Calculated properties

CdZnSe2 in R3m, (11-20) slab, 6.2 Å thin film by MACE-MPA-0 (machine-learned potential) → E_surf 0.3 J/m²
VO2 in P-1, (010) surface, 5.0 Å film by r²SCAN → E_surf 0.6 J/m²
Ta4Rh in I4/m, (110) slab, 15.1 Å thin film by HSE12+SOC (remark: doubtful: it includes the strain energy of another functional's geometry) → E_surf 3.7 J/m²
In2Ga2N3As in Cm, (010) slab, 3.4 Å thin film by GGA-PBEsol → E_surf 0.5 J/m²